weissbergite (thallium antimony sulfide) [P1̄]
functional: DFT-r2SCAN
formation energy: -0.42 eV per atom

ordered Ge₀.₅Si₀.₅As [P6₃mc]
functional: r2SCAN+rVV10
formation energy: -0.05 eV per atom

rock-salt SnSe [Fm-3m]
functional: r2SCAN+rVV10
density: 6.12 g/cm³
energy above competing phases: 38 meV/atom
cohesive energy: 3.50 eV/atom
states at Fermi level: 0.01 per eV per atom
measured: SnSe (Pnma): cohesive energy 619 kJ/mol (heats of formation); SnSe (orthorhombic, Pnma): density 6.18 g/cm³

ScGa₃HO₅ [C2/m]
functional: DFT-HSE06
computed least direct gap: 4.41 eV
density: 4.06 g/cm³
energy above competing phases: 38 meV/atom

Mn₅Fe₃Si₁₆ [Cm]
functional: DFT-r2SCAN
shear modulus: 124 GPa
Young's modulus: 298 GPa

zinc bromide [I4̄2d], temperature: 300
functional: Boltzmann equation in PET-MAD, on a structure that the potential relaxed and DFT didn't
share of the lattice thermal conductivity that is tunnelling between modes at 300 K by the Boltzmann equation in a learned potential: 9.35 %
share of the heat-carrying phonons' scattering that is by four-phonon collisions at 300 K by the Boltzmann equation in a learned potential: 28.0 %
free path beyond which half of the heat is carried at 300 K by the Boltzmann equation in a learned potential: 8.5 nm
lattice thermal conductivity along a at 300 K by the Boltzmann equation in a learned potential: 0.83 W/(m K)
lattice thermal conductivity along b at 300 K by the Boltzmann equation in a learned potential: 0.83 W/(m K)
lattice thermal conductivity along c at 300 K by the Boltzmann equation in a learned potential: 1.20 W/(m K)

norbergite-type Al₃BO₆
functional: DFT-HSE06
net magnetic moment: 0.00 μB per atom

K4Hf2(O2)F10 [C2/m]
functional: DFT-HSE06
computed least direct gap: 6.24 eV